pyrochroite H2MnO2 (P-3m1), sheet, 3 layers
functional: LDA+U
remark: not the ground state
largest spin moment on one atom: 4.644 μB

Li2ReCl6 (#148), 2D sheet, 2-layer slab
functional: PBE+D3(BJ)
largest spin moment on one atom: 2.202 μB

FeOCl (#13)
functional: rVV10
largest spin moment on one atom: 3.323 μB

ordered Ge0.25Si0.75O2 (#71), germanium-site bismuth, 1/4 substitution
functional: DFT (PBEsol)
largest spin moment on one atom: 0.134 μB

InSb (P3m1), neutral In-on-Sb antisite, 36-atom cell
functional: HSE06 hybrid DFT
largest spin moment on one atom: 0.000 μB

MnWO4 (P2/c), (001) surface, 5.0 Å film
functional: r2SCAN meta-GGA
largest spin moment on one atom: 4.430 μB

MnNi2 (#139), (110) face, 5.6 Å slab
functional: DFT (PBE)
largest spin moment on one atom: 3.760 μB

TiAl2GaO6 (#146)
functional: DFT (PBEsol)
largest spin moment on one atom: 0.848 μB
energy of mixing from TiAl3O6 and TiGa3O6 in the R3 structure: 7.600 meV/atom

CdMnTe2 (Cm)
functional: r2SCAN meta-GGA
largest spin moment on one atom: 4.311 μB

Ta2O5 (#65), tantalum-site molybdenum, 1/8 substitution
functional: DFT (PBEsol)
remark: doubtful: differences from other cells or methods may come from unequal k-meshes, smearings or other settings
largest spin moment on one atom: 0.381 μB

Cd2AsPSe6, neutral Cd vacancy (site 2 of 2) in a sheet, 30-atom cell
functional: DFT-LDA
largest spin moment on one atom: 0.000 μB

α-MoCl3, 2D sheet, 2-layer slab
functional: DFT-LDA
largest spin moment on one atom: 0.000 μB